Calculated properties

formula & space group & system & method & calculated band gap [eV] \\
\hline
Ni3Pd3GeSi5 & No. 99 & - & r²SCAN+rVV10 & 0.0 \\
Al2GaInP2SbAs & No. 8 & -3% biaxial strain in the (010) plane, other dimensions held & PBE0 & 1.5 \\